compound & space group & functional & result \\
\hline
Cs2SiOS2 & P-1 & r2SCAN+rVV10 shifted to the HSE06 gap & direct optical absorption onset E_onset at 1 μm⁻¹ 4.81 eV; calculated absorption threshold measured from the band-gap energy 0.33 eV; direct optical absorption onset E_onset at 10 μm⁻¹ 5.13 eV; absorption coefficient at 589 nm from direct transitions 0.00 per μm; ideal solar conversion efficiency of a 0.5 micron thick PV cell without phonon-assisted absorption 0.0 % \\
CoNiTe4 & C2/m & r2SCAN+rVV10 & average QTAIM atomic volume of Ni 12.6 Å^3; average QTAIM atomic volume of Co 12.1 Å^3; average QTAIM atomic volume of Te 27.8 Å^3 \\
MnCaSe2 & R-3m & r²SCAN & magnetic moment per atom 0.00 μB/atom \\
AgUI6 & P-31m & r2SCAN+rVV10 shifted to the HSE06 gap & refractive index n (λ → ∞) 2.40; high-frequency relative permittivity 5.75; refractive index n (λ = 589 nm) 2.51; birefringence Δn at long wavelengths 0.121; birefringence value (Δn) at λ = 589 nm 0.365; direct optical absorption onset E_onset at 1 μm⁻¹ 1.58 eV \\
LaAg5 & P6/mmm & r²SCAN & La 5d PDOS at E_F (states/eV/La atom) 1.34; La 4f PDOS at E_F (states/eV/La atom) 0.11; Ag 4d PDOS at E_F (states/eV/Ag atom) 0.066 \\
Cs2ReCl5F & I4mm & r2SCAN+rVV10 & n-type DOS effective mass 14 m_e; effective DOS N_c (T = 300 K) 1.3e+21 cm^-3; energy separation to the next conduction band of the same spin 0.10 eV; m_h* 4.8 m_e; m*_DOS,h 5.2 m_e; effective density of states in the valence band at 300 K 3e+20 cm^-3 \\
ZnCu6MgSr2 & C2/m & r²SCAN & plasma frequency ω_p 4.09 eV; root-mean-square Fermi velocity 5.49 ×10⁵ m/s; interconnect figure of merit ρλ 17.1 ×10⁻¹⁶ Ω m²; minimum plasma frequency 3.55 eV; highest plasma frequency ω_p in any direction 4.85 eV; ρ × λ (best axis) 12.7 ×10⁻¹⁶ Ω m² \\
RuGaCa2O6 & P21/c & r2SCAN shifted to the HSE06 gap & n (λ = 589 nm, E at 55° to a) 2.50; n(589 nm) at 27° from c 2.53; refractive index at 589 nm in a direction 25° from the b axis 2.59 \\
WK2F6 & C2/m & r2SCAN+U & largest sphere-integrated spin magnetic moment 0.92 μ_B \\
MoRb2OBr5 & I4mm & r2SCAN+U+rVV10 shifted to the HSE06 gap & n_o(589 nm) 2.05; real part of the refractive index for E ∥ c at 589 nm 2.04 \\
BiTlGeS4 & P21/c & r2SCAN+rVV10 & number of 6s electrons per thallium atom in filled states 1.9; occupied Tl 6s band center relative to the valence band maximum -3.79 eV; number of 6p electrons per thallium atom in filled states 0.9; number of 6s electrons per bismuth atom in filled states 2.0; occupied Bi 6s band center relative to the valence band maximum -9.68 eV; number of 6p electrons per bismuth atom in filled states 2.1 \\
NiNbB2 & Pnma & r²SCAN & number of 4d electrons per niobium atom in filled states 4.1; Nb 4d-band center vs. E_F (occupied states) -3.31 eV; number of 3d electrons per nickel atom in filled states 8.7; Ni 3d-band center vs. E_F (occupied states) -2.76 eV; number of 2p electrons per boron atom in filled states 2.6; B 2p-band center vs. E_F (occupied states) -4.89 eV \\